Calculated properties

With MACE-MPA-0 (machine-learned potential), we obtain for monoclinic GaNb5 in P2/m (+0.75% uniaxial strain along [100]) an energy relative to the unstrained structure of 0.341 meV per atom and a σ_uniaxial (tensile > 0) of 0.845 GPa. Calculations on orthorhombic O3SrZn2 in Immm (-4.5% biaxial strain in the (001) plane) with DFT (PBEsol) yield an energy relative to the unstrained structure of 33.63 meV per atom and a mean in-plane stress σ∥ (positive = tensile) of -9.657 GPa. With DFT (r2SCAN), we obtain for tetragonal InN3ScY in I4mm (+0.8% biaxial strain in the (001) plane) an energy relative to the unstrained structure of 1.474 meV per atom and a mean in-plane stress σ∥ (positive = tensile) of 2.461 GPa. With PET-OMAD-S (machine-learned potential), we obtain for Al3GaP2As2 in Amm2 (-0.8% uniaxial strain along [100]) an energy relative to the unstrained structure of 0.464 meV per atom and a σ_uniaxial (tensile > 0) of -0.867 GPa. With rVV10, we obtain for cinnabar (HgS) in P3221 (+0.8% biaxial strain in the (11-20) plane) an energy relative to the unstrained structure of 0.502 meV per atom and a mean in-plane stress σ∥ (positive = tensile) of 0.397 GPa. Calculations on In5Ga2Sb3As4 in R3m (-2.4% uniaxial strain along [0001]) with DFT (PBEsol) yield an energy relative to the unstrained structure of 4.434 meV per atom and a σ_uniaxial (tensile > 0) of -2.002 GPa. With PET-OMat-S (machine-learned potential), we obtain for Hf3Si2 in P4/mbm (+0.5% biaxial strain in the (001) plane) an energy relative to the unstrained structure of 0.801 meV per atom and a mean in-plane stress σ∥ (positive = tensile) of 1.402 GPa. Calculations on tetragonal GeIn2Te in I-42d (-1.6% biaxial strain in the (001) plane) with DFT (r2SCAN) yield an energy relative to the unstrained structure of 3.266 meV per atom and a mean in-plane stress σ∥ (positive = tensile) of -1.018 GPa. With SevenNet-l3i5 (machine-learned potential), we obtain for MnFeInGa in Pmmm (-2% biaxial strain in the (010) plane) (remark: doubtful: it relaxed to a cell whose proportions differ from the given one's by over 8%) an energy relative to the unstrained structure of 3.566 meV per atom and a mean in-plane stress σ∥ (positive = tensile) of -2.046 GPa. With DFT (PBEsol), we obtain for MgO in Fm-3m (+1.5% shear strain between [001] and [110]) an energy relative to the unstrained structure of 0.938 meV per atom and a τ_shear of 2.167 GPa. Calculations on rock-salt calcium monoselenide in Fm-3m (+1% uniaxial strain along [111]) with DFT (LDA) yield an energy relative to the unstrained structure of 0.550 meV per atom and a σ_uniaxial (tensile > 0) of 0.748 GPa. With DFT (PBEsol), we obtain for tetragonal Cl4Cs2F2Ge in I4/mmm (+3% biaxial strain in the (001) plane) an energy relative to the unstrained structure of 1.901 meV per atom and a mean in-plane stress σ∥ (positive = tensile) of 0.344 GPa. With PET-OMAD-S (machine-learned potential), we obtain for trigonal Al3InN6Sc2 in P-3m1 (-0.8% biaxial strain in the (0001) plane) an energy relative to the unstrained structure of 2.160 meV per atom and a mean in-plane stress σ∥ (positive = tensile) of -4.396 GPa. Calculations on wurtzite boron monophosphide in P6_3mc (+1.6% uniaxial strain along [0001]) with PET-OMAD-S+D3(BJ) (machine-learned potential) yield an energy relative to the unstrained structure of 3.842 meV per atom and a σ_uniaxial (tensile > 0) of 6.556 GPa. With BEEF-vdW, we obtain for InGa2P2As in I-4m2 (+1.2% biaxial strain in the (001) plane) an energy relative to the unstrained structure of 2.042 meV per atom and a mean in-plane stress σ∥ (positive = tensile) of 1.189 GPa. Calculations on orthorhombic AlB2N3 in Imm2 (+2% biaxial strain in the (010) plane) with PET-MAD-S 1.6+D3(BJ) (machine-learned potential) yield an energy relative to the unstrained structure of 12.76 meV per atom and a mean in-plane stress σ∥ (positive = tensile) of 13.59 GPa.